Task: estimate the DFT (PBEsol) result for a substitutional Li impurity at the Ni site (Li_{Ni}) in V6PtNi intermetallic in Pm-3 (sublattice concentration 1/4).
Answer: DOS within ~0.4 eV of EF 1.210 states/eV per atom